Calculations on Ta2VNi6Ga3 in I4/mmm with r²SCAN yield a shear modulus of 49 GPa and a Young's modulus of 138 GPa.